1. In3GaN4 in No. 8: PBEsol volume per atom 14.4 Å³ per atom
2. TaSnPt2Te8 in No. 10, +1.5% equibiaxial strain in (001): r²SCAN+D3(BJ) unit-cell parameter a 5.987 Å, unit-cell parameter b 8.327 Å, lattice parameter c 6.829 Å, D_calc 8.344 g/cc, average nearest-neighbor distance ⟨dNN⟩ 2.756 Å, shortest Sn–X distance (X in the first shell) 2.938 Å
3. PbSnSSe in C2: SCAN (remark: doubtful: it includes the strain energy of another functional's geometry) ΔHf -0.49 eV atom⁻¹
4. GeSc2TiO6 in R3, -1% biaxial strain in the (0001) plane: PET-OMAD-S+D3(BJ) (machine-learned potential) volume per atom 11.4 Å³ per atom